Calculated properties

DFT (r2SCAN) run on orthorhombic AlCoLa (100) surface (Pbcm), 5.6 Å slab finished: mean distance to the closest neighbouring atom = 2.464 Å, geometric slab thickness excluding atomic radii = 3.975 Å, closest atom–atom distance = 2.429 Å
DFT (r2SCAN) run on tetragonal AuTi2 (001) surface (I4/mmm), 22.3 Å slab finished: mean distance to the closest neighbouring atom = 2.822 Å, geometric slab thickness excluding atomic radii = 20.48 Å, closest atom–atom distance = 2.808 Å
hybrid DFT (HSE06) run on Ta2SnO6 (C2/m), (010) surface, 7.7 Å film finished: mean distance to the closest neighbouring atom = 1.892 Å, geometric slab thickness excluding atomic radii = 5.928 Å, closest atom–atom distance = 1.828 Å
hybrid DFT (HSE06) run on Ag2InGaTe4 (I-42m), (100) surface, 9.4 Å film finished: mean distance to the closest neighbouring atom = 2.735 Å, geometric slab thickness excluding atomic radii = 9.161 Å, closest atom–atom distance = 2.654 Å